r²SCAN gives the recoil ejection of HfF from the surface of rearranged form of bare monoclinic HfO2(001), then modified (O replaced by 2 F: 0.9 per nm²) (kick along the outward normal to the group HfF as a whole with ligands that it shared with its neighbours, which has 6 Hf-O and 1 F-Hf bonds to the surface and whose Hf lies 1.42 Å below the highest atom, 1.06 nm² cell at 0 K) (remark: not checked against measurements) a frozen-fragment dissociation energy for loss of neutral HfF of 23.12 eV.